Calculated properties

1. cubic Laves phase ZrV2: r2SCAN calculated band gap 0.00 eV [experiment: band gap = 0 eV (a metal, no gap)]
2. Rb2CaZnF6 (space group P4/mmm), neutral Rb vacancy, 30-atom cell: PBEsol+D3 net spin moment of the cell 1 μB, largest spin moment on one atom 0.088 μB
3. Fe3MnPtNi (space group P4mm, no. 99), (110) face, slab thickness = 3.6 Å: PBEsol net magnetic moment 2.29 μB per atom
4. MgZn (space group Amm2, no. 38): PBE calculated band gap 0.00 eV [experiment: MgZn (phase not stated): band gap = 0 eV (metallic, no gap)]
5. MoPt2 (space group Immm, no. 71), (001) face, slab thickness = 8.4 Å: MEAM (force field) surface energy 2.64 J/m²
6. MoS2, freestanding sheet: LDA (remark: doubtful: it includes the strain energy of another functional's geometry) formation energy -1.05 eV per atom
7. In4AlP5 (space group R3m, no. 160): PET-OMat-S (machine-learned potential) (remark: without LO-TO splitting) highest zone-center phonon frequency 424 cm⁻¹
8. B1 MnO, (001) face, slab thickness = 4.3 Å: PBEsol (remark: not the ground state) mean distance to the nearest neighbour 2.171 Å, distance between the film's outermost nuclei 2.225 Å, shortest distance between two atoms 2.171 Å
9. MgZnSn2O6 (space group R3, no. 146): MACE-MPA-0 (machine-learned potential) shear modulus (Hill average) 57.75 GPa, Young's modulus (Hill average) 153.2 GPa, elastic constant C11 269.2 GPa, elastic constant C12 125.2 GPa, elastic constant C13 84.14 GPa, elastic constant C33 215.8 GPa
10. 3C-SiC (space group F-43m, no. 216): HSE06 calculated widest gap near the Fermi level 2.263 eV, calculated gap between filled and empty levels 2.263 eV [experiment: band gap = 2.36 eV (3C, approximate)]
11. wurtzite AlN (space group P63mc), C substituting for N, under -0.5% of biaxial strain in the (0001) plane, 12.5% C: vdW-DF-cx (remark: doubtful) net spin moment of the cell 1 μB
12. HfZrMo4 (space group F-43m, no. 216), neutral Zr-on-Hf antisite, cell size N_atoms = 24: PBE mean outward shift of the defect site's first shell of neighbours 0.004 Å, largest shift of a host atom 0.005 Å
13. hexagonal close-packed Pb, (0001) face, slab thickness = 14.6 Å: PBE work function 3.70 eV [experiment: Pb (A1 (fcc), Fm-3m): work function = 4.02 eV (thermionic emission)]
14. Cd2Zn8Te5SSe4 (space group Pm, no. 6): LDA mean distance from S to its 4 nearest neighbours 2.451 Å, mean distance from Te to its 4 nearest neighbours 2.611 Å
15. W2MoSi6 (space group Immm, no. 71): PET-OMAD-S (machine-learned potential) bulk modulus 210 GPa
16. defect chalcopyrite ZnGa2S4, neutral Ga vacancy defect (site 2 of 2), cell size N_atoms = 35: HSE06@PBE calculated widest gap near the Fermi level 2.410 eV, calculated gap between filled and empty levels 0.477 eV, net spin moment of the cell 2.998 μB, largest spin moment on one atom 0.309 μB
17. TiNb2MoN4 (space group P-6m2): PBE lattice constant a 2.903 Å, lattice constant c 11.43 Å
18. Ga3Al2AsSb4 (space group Imm2, no. 44): PBE mean electron effective mass 0.04 electron masses
19. Al2TaNbO8 (space group Cm, no. 8): LDA calculated widest gap near the Fermi level 3.583 eV, calculated gap between filled and empty levels 3.583 eV
20. TaTi3Zn2Si2 (space group Fmm2): PBEsol mean distance from Ta to its 12 nearest neighbours 2.750 Å
21. TaNBr (space group P3m1, no. 156): PBE+D3(BJ) density 8.879 g/cm³, mean distance to the nearest neighbour 2.271 Å, lattice constant a 3.252 Å, lattice constant c 22.45 Å, mean distance from Ta to its 3 nearest neighbours 2.203 Å
22. TaNbO3 (space group Cm): PET-MAD-S 1.6 (machine-learned potential) volume 11.5 Å³ per atom
23. Co2Sb (space group P4/nmm, no. 129), neutral interstitial O, cell size N_atoms = 24: PBEsol largest shift of a host atom 0.196 Å
24. Al2CS (space group R3m, no. 160): PW91 (remark: doubtful: it includes the strain energy of another functional's geometry) formation energy -0.53 eV per atom